Computed values

Within DFT-r2SCAN, a dilute solid solution of vanadium in tetragonal tungsten monoboride is found to have a solution energy of V on the W site of -1.82 eV, a W-site substitutional solution enthalpy of V at solute saturation of -0.12 eV and a volume change per V atom substituting for W of -2.5 Å3.